First-principles data

tetragonal AlTiN2 (space group I4_1/amd, No. 141), interstitial H diffusion, at the highest saddle for diffusion within the (001) plane, H next to 1 N and 2 Ti by r2SCAN => shortest H-N distance 1.34 Å, shortest H-Ti distance 1.69 Å, distance of H from the nearest ideal N site 1.20 Å, length of H's hop 0.88 Å
hexagonal niobium mononitride (NbN) (space group P-6m2, No. 187), interstitial H diffusion, at the highest saddle for diffusion in three dimensions, H next to 1 N, host N displaced off the lattice sites by r2SCAN => shortest H-N distance 1.04 Å, distance of H from the nearest ideal N site (a vacated one) 0.80 Å, length of H's hop 2.97 Å